Simulation summary

According to BEEF-vdW, PbSe$_{2}$Sn$_{2}$Te in No. 36 (remark: doubtful: it includes the strain energy of another functional's geometry) has a formation enthalpy of -0.39 eV per atom.

At the DFT (PBEsol) level, Au$_{6}$NbNi in No. 123 shows a formation enthalpy of 0.12 eV per atom.

According to SOGGA, HgIn$_{4}$SSb$_{4}$ in No. 160 has a formation enthalpy of -0.05 eV per atom.

According to PET-OMat-S (machine-learned potential), Co$_{3}$Ir$_{3}$Nb$_{2}$ in No. 187 has a formation enthalpy of -0.37 eV per atom.

At the PET-MAD-S 1.6 (machine-learned potential) level, ordered Zn$_{0.5}$Hg$_{0.5}$AsP in No. 5 (C2 site ordering, fraction of unlike pairs = 50%) shows a formation enthalpy of -0.03 eV per atom.

At the HSE06 hybrid DFT level, ordered Si$_{0.5}$Ge$_{0.5}$O$_{2}$ in No. 4 shows a formation enthalpy of -2.36 eV per atom.

At the SevenNet-0 (machine-learned potential) level, CaMg2La in Fm-3m shows a formation enthalpy of -0.10 eV per atom.

At the rev-vdW-DF2 level, Cl$_{2}$Sn in No. 225 shows a formation enthalpy of -1.14 eV per atom. Experiment gives Cl2Sn (Pnma) a formation enthalpy of -325.1 kJ/mol, or -1.123 eV/atom (298 K).

At the PBEsol+D3 level, Au2CuIn in Fm-3m (remark: doubtful: it includes the strain energy of another functional's geometry) shows a formation enthalpy of -0.16 eV per atom.

According to r2SCAN meta-GGA, AgTi$_{7}$ in No. 225 has a formation enthalpy of 0.12 eV per atom.

At the DFT (PBEsol) level, ordered Mg$_{0.4}$Hg$_{0.4}$Zn$_{0.2}$Se in No. 119 shows a formation enthalpy of -0.68 eV per atom.

At the DFT (PBEsol) level, ordered YFe$_{4}$Si$_{0.5}$Ge$_{0.5}$ in No. 71 shows a formation enthalpy of -0.33 eV per atom.

According to r2SCAN meta-GGA, As$_{6}$Ga$_{7}$Sb in No. 160 has a formation enthalpy of -0.41 eV per atom.

According to DFT (PBEsol), InGa6N3As4 in R3m has a formation enthalpy of -0.12 eV per atom.

According to HSE06 hybrid DFT, Al$_{2}$HgPo$_{4}$ in No. 82 has a formation enthalpy of -0.32 eV per atom.

At the HSE06 hybrid DFT level, ordered BaZnSe$_{1.5}$S$_{0.5}$ in No. 12 shows a formation enthalpy of -1.49 eV per atom.

At the RPA@r²SCAN level, RbBaRhF6 in F-43m shows a formation enthalpy of -2.83 eV per atom.

According to PET-OMAD-S (machine-learned potential), BaSrAgBi in F-43m has a formation enthalpy of -0.62 eV per atom.

At the AM05 level, RhPt6Ag3 in P3m1 (remark: doubtful: it includes the strain energy of another functional's geometry) shows a formation enthalpy of 0.05 eV per atom.

According to rMS-RPBEl, Mg4Pd3Au in R-3m (remark: doubtful: it includes the strain energy of another functional's geometry) has a formation enthalpy of -0.70 eV per atom.

According to DFT-LDA, CSe2 in P63/mmc has a formation enthalpy of 1.53 eV per atom.

According to r2SCAN meta-GGA, GaO$_{8}$ScV$_{2}$ in No. 2 has a formation enthalpy of -2.72 eV per atom.

According to DFT-LDA, AlBiCd$_{2}$O$_{6}$ in No. 146 (remark: doubtful: it includes the strain energy of another functional's geometry) has a formation enthalpy of -1.74 eV per atom.

According to r2SCAN meta-GGA, AgAu$_{2}$Ni$_{3}$Pb$_{2}$ in No. 38 has a formation enthalpy of 0.21 eV per atom.

At the MACE-MPA-0 (machine-learned potential) level, Br$_{2}$CsH in No. 140 shows a formation enthalpy of -1.22 eV per atom.

At the r²SCAN+D3(BJ) level, C$_{12}$H$_{12}$N$_{2}$Po$_{2}$ in No. 2 (remark: doubtful: the cell isn't fully relaxed) shows a formation enthalpy of 0.01 eV per atom.

At the r2SCAN meta-GGA level, Bi$_{2}$CeNi$_{2}$Y in No. 115 (remark: doubtful: it includes the strain energy of another functional's geometry) shows a formation enthalpy of -0.73 eV per atom.

According to HSE06 hybrid DFT, FeNb$_{2}$Zn in No. 123 (remark: doubtful: it includes the strain energy of another functional's geometry) has a formation enthalpy of 0.31 eV per atom.

At the RPA@r²SCAN level, AgS$_{2}$Tl in No. 166 shows a formation enthalpy of -0.18 eV per atom.

According to MACE-MPA-0 (machine-learned potential), ordered Ge$_{0.875}$Sn$_{0.125}$ in No. 215 has a formation enthalpy of 0.03 eV per atom.

At the DFT-LDA level, MoS$_{2}$Te$_{2}$Ti in No. 187 (remark: doubtful: it includes the strain energy of another functional's geometry) shows a formation enthalpy of -0.80 eV per atom.

At the r2SCAN meta-GGA level, NbO$_{4}$Sc in No. 88 shows a formation enthalpy of -3.38 eV per atom.